First-principles data

* cubic cobalt silicide (CoSi2) in Fm-3m, random substitution of silicon by tin, mean over directions with stationary atoms, defect-to-lattice-site ratio 12.1:100, or 18% of the silicon positions: LDA + Kubo-Greenwood on PBEsol geometries (remark: over 15% unsure, as the sampled cells differ) ρ0 24.6 μΩ cm, concentration-normalised residual resistivity of the defects 2.0 μΩ cm per % of sites